DFT results

We ran DFT-PBEsol on MgZnO2 (P4/mmm) (-3% biaxial strain in the (001) plane) and found that its volume is 9 Å3/atom.